Simulation summary

| Formula | Symmetry | Functional | Result |
|---|---|---|---|
| Ba₄RuCrO₈ | P4/mmm | r2SCAN meta-GGA | largest local magnetic moment (spin contribution) 2.520 μB |
| CdZn | P6̄m2 | rSCAN | electronic density of states near the Fermi level (within about 0.2 eV) 0.245 states/eV per atom; avg. Fermi velocity vF 13.15 10⁵ m/s |